r2SCAN+rVV10 predicts that Cl2O6 [P1] has a net spin moment of 0.00 μ_B/atom.